Calculated properties

Compound & Symmetry & Theory & Remark & top zone-centre optical mode [cm^-1] \\
\hline
rhombohedral CaHg$_{4}$S$_{3}$Te$_{2}$ & #160 & PET-MAD-S 1.6 (machine-learned potential) & without LO-TO splitting & 268 \\